First-principles data

compound; space group; system; method; remark; result
TiCo4Pt intermetallic; F-43m; neutral Co vacancy defect (VCo), 24-atom cell, from the pure elements; TM; doubtful: it includes the strain energy of another functional's geometry; formation energy E_f 1.33 eV
KNa2ScBr6 (potassium sodium scandium bromide); R3; Sc-site Zr (ZrSc), 1 in 4; r2SCAN+D3(BJ)-ATM; -; "net spin magnetisation per cell 1 μ_B; maximum site-projected spin moment 0.705 μ_B"
Pt8In; I4/mmm; (001) surface, 5.9 Å film; PET-MAD-S 1.6 (machine-learned potential); -; γ_surf 1.87 J m⁻²
Mg6MnGa2; P-62m; (10-10) surface, 13.9 Å film; DFT-LDA; not the ground state; "DOS within ~0.2 eV of E_F 0.682 states/eV per atom; maximum site-projected spin moment 3.417 μ_B"
La2AlSi (lanthanum aluminum silicide); P21/m; (100) surface plane, 11.7 Å film; DFT (PBEsol); -; DOS within ~0.2 eV of E_F 1.167 states/eV per atom
Ta2NbW2Mo4; C2/m; -; vdW-DF-cx; -; DOS within ~0.2 eV of E_F 0.446 states/eV per atom
BeGePAs; I212121; neutral Be antisite on the As site (BeAs), 64-atom cell; SOGGA; -; calculated HOMO-LUMO gap 0.000 eV
ZnSnO3 (zinc tin oxide); R3m; 2D sheet, 2 layers; rev-vdW-DF2; -; cleavage energy E_cl 0.44 J m⁻²
MgLa2MnO6 (magnesium lanthanum manganese oxide); R-3; -; r2SCAN+rVV10; -; maximum site-projected spin moment 2.585 μ_B
BaAl2S4 (barium aluminum sulfide); P4/nbm; (100) surface plane, 11.5 Å film; DFT (PBEsol); -; E_vac − E_VBM 6.21 eV
VNi2Te3; P21/m; neutral Te-on-Ni antisite (8-fold site), 24-atom cell, from the pure elements; r2SCAN+D3(BJ); doubtful: it includes the strain energy of another functional's geometry; formation energy E_f 2.23 eV
Co2FeSi (cobalt iron silicide); Fm-3m; Co-site Pt (PtCo), 1 in 16; HSE06 hybrid DFT; -; "DOS within ~0.4 eV of E_F 0.115 states/eV per atom; spin polarization around the Fermi energy 99.57 %; net spin magnetisation per cell 49 μ_B; maximum site-projected spin moment 3.373 μ_B"
Mn2N; P-31m; neutral Mn vacancy, 27-atom cell, Mn-rich; PET-OMat-S (machine-learned potential); -; formation energy E_f 0.97 eV
Zr2Ni2GaSb (zirconium nickel gallium antimonide); I-42d; -; DFT (PBEsol); -; incompressibility 139 GPa
Ga2SnBi2 intermetallic; I4/mmm; -; DFT-LDA; -; DOS within ~0.4 eV of E_F 0.532 states/eV per atom
YRh2B2C (100) surface; I4/mmm; 9.4 Å film; HISS+SOC; -; vacuum work function 4.24 eV
Pb2Cd2Sn4TeS7; Cm; -; DFT (PBEsol); -; enthalpy of mixing ΔH_mix from the Imma end members PbCdSn2Te4 and PbCdSn2S4 10.34 meV atom⁻¹
V2GaC (vanadium gallium carbide); P63/mmc; Ga-site Ge (Ge_Ga), 1 in 8; DFT-LDA; -; DOS within ~0.4 eV of E_F 0.598 states/eV per atom
Pd5Al2; C2/c; Pt substituting for Pd (12-fold site), 1 in 20; DFT-LDA; doubtful: it includes the strain energy of another functional's geometry; substitutional energy -0.09 eV
Nb4GeC2Sb; P-6m2; neutral Sb self-interstitial (Sb_i), 32-atom cell, from the pure elements; DFT (PBEsol); doubtful; formation energy E_f 3.79 eV
Lu2S2Te; Immm; -; HSE06 hybrid DFT; -; enthalpy of formation -2.04 eV atom⁻¹
BaPtAl2 intermetallic; R3m; neutral Al vacancy defect (VAl) (site 2 of 2), 32-atom cell; HSE06 hybrid DFT; -; DOS within ~0.4 eV of E_F 0.542 states/eV per atom
CdZn2Se3 (cadmium zinc selenide); P3m1; (11-20) surface plane, 8.2 Å film; r2SCAN meta-GGA; -; electron affinity (EA) 3.87 eV
Co2Ni2GeSi3; Pm; Co-site Ir (IrCo) (10-fold site), 1 in 8; DFT (PBEsol); -; "lattice parameter along the a axis 5.242 angstrom; b lattice parameter 3.177 angstrom; c lattice constant 5.812 angstrom; average of the 10 shortest interatomic distances from the doping site 2.539 angstrom; ΔV_atom/V_atom 1.556 %"
Ta2Mo4C3; C2/m; -; r2SCAN meta-GGA; -; "lattice parameter along the a axis 10.86 angstrom; b lattice parameter 3.079 angstrom; c lattice constant 7.128 angstrom"
Mg2AlGa3Te8 (magnesium aluminum gallium telluride); C2; -; HSE06 hybrid DFT; -; calculated band gap 2.32 eV
Ca2ZnCdP2 (calcium zinc cadmium phosphide); P2/m; -; HSE06 hybrid DFT; -; "lattice parameter along the a axis 6.805 angstrom; b lattice parameter 4.138 angstrom; c lattice constant 9.976 angstrom; calculated density 3.855 g/cm³; average distance from each atom to its closest neighbor 2.670 angstrom; angle β between the conventional lattice vectors a and c 101.2 °"
Ca2AsI; R-3m; -; HSE06 hybrid DFT; -; "calculated widest DOS gap near the Fermi level E_F 2.247 eV; calculated HOMO-LUMO gap 2.247 eV"
Nb2WSe2S4; Cm; -; r2SCAN+D3(BJ); -; "mean nearest-neighbour (NN) distance of selenium for a coordination number of 3 2.569 angstrom; mean nearest-neighbour (NN) distance of sulfur for a coordination number of 3 2.472 angstrom"
HfGeO4; P21212; neutral Hf vacancy, 24-atom cell, from the pure elements; MACE-MPA-0+D3(BJ) (machine-learned potential); -; formation energy E_f 16.17 eV
SiGe; P1; Si-site Bi (BiSi) (site 6 of 7), 1 in 14; r2SCAN meta-GGA; doubtful; substitutional energy 1.61 eV
CsLiPbSe2 (cesium lithium lead selenide); C2/m; (110) surface plane, 8.6 Å film; PBEsol+D3; -; electron affinity (EA) 1.97 eV